First-principles data

Calculations on Ru6Al2GaB6 (C2/m) with PBEsol yield a Ru-site bond length averaged over the 6 nearest neighbours of 2.249 Å.
With r2SCAN, we obtain for W₃RuN₄ (No. 42) (remark: doubtful: the result may have an error that comes from the set-up or the analysis) a Ru-site bond length averaged over the 6 nearest neighbours of 2.270 Å.